Compound; Symmetry; System; Method; Remark; net μ_spin per cell [μB]; Largest on-site spin moment [μB]
MgCdS2; P3m1; substitutional As impurity at the S site (As_S) (next to 3 Cd and 1 Mg), 1 out of 18; r²SCAN; -; 1; 0.282
MgCoGeO4; Imma; substitutional Ga impurity at the Ge site (Ga_Ge), 1 out of 4; GGA-PBEsol; doubtful; 0.000; 2.428